DFT results

In$_2$STe$_2$ (space group No. 44), (1 0 0) face, film 8.7 angstroms in thickness
functional: HSE06
E$_{surf}$: 0.28 J/m2

Co3PtNi2 (space group I41/amd), (001) surface, 15.8 Å film
functional: EAM (force field)
E$_{surf}$: 2.04 J/m2

LiGeBiTe$_3$ (space group No. 156), (11$\bar{2}$0) face, film 8.5 angstroms in thickness
functional: HSE06
E$_{surf}$: 0.20 J/m2

SrAuBi (space group P-6m2), (11-20) surface, 14.3 Å film
functional: r2SCAN+D3(BJ)-ATM
E$_{surf}$: 0.73 J/m2

ordered YSc$_{0.5}$Al$_{0.5}$N$_2$ (space group No. 12), (0 1 0) face, film 4.9 angstroms in thickness
functional: PET-MAD-S 1.6+D3(BJ) (machine-learned potential)
E$_{surf}$: 2.73 J/m2

MoIr$_4$Cu$_3$Al$_4$ (space group No. 5), (1 0 0) face, film 8.1 angstroms in thickness
functional: vdW-DF3-opt1
remark: doubtful: it includes the strain energy of another functional's geometry
E$_{surf}$: 2.31 J/m2

CuCo$_2$As$_2$O$_8$ (space group No. 2), (0 0 1) face, film 18.7 angstroms in thickness
functional: HSE06
E$_{surf}$: 0.37 J/m2

Zr$_2$Ru$_3$PdSi$_3$ (space group No. 38), (1 1 0) face, film 7.1 angstroms in thickness
functional: HSE06
remark: doubtful: it includes the strain energy of another functional's geometry
E$_{surf}$: 2.18 J/m2

Sc$_3$AsTe (space group No. 11), (1 0 0) face, film 19.2 angstroms in thickness
functional: r2SCAN
E$_{surf}$: 0.99 J/m2

YZrP2 (space group R-3m), (10-10) surface, 11.0 Å film
functional: r2SCAN
E$_{surf}$: 1.99 J/m2

LaRuGe (space group No. 129), (1 0 0) face, film 4.3 angstroms in thickness
functional: HSE06
remark: doubtful: it includes the strain energy of another functional's geometry
E$_{surf}$: 1.28 J/m2

Au$_6$Cu$_3$Ga$_2$ (space group No. 2), (1 0 0) face, film 4.6 angstroms in thickness
functional: PBEsol
E$_{surf}$: 1.12 J/m2

CmCl$_3$ (space group No. 176), (0001) face, film 10.3 angstroms in thickness
functional: PBEsol+U
E$_{surf}$: 0.41 J/m2

ScAlO$_3$ (space group No. 11), (0 1 0) face, film 6.5 angstroms in thickness
functional: MACE-MPA-0 (machine-learned potential)
E$_{surf}$: 1.40 J/m2

NpPt (space group Cmcm), (010) surface, 10.3 Å film
functional: rMS-RPBEl
remark: doubtful: it includes the strain energy of another functional's geometry
E$_{surf}$: 1.03 J/m2

IrAu2Zn5 (space group I4/mmm), (100) surface, 8.0 Å film
functional: SOGGA
remark: doubtful: it includes the strain energy of another functional's geometry
E$_{surf}$: 1.40 J/m2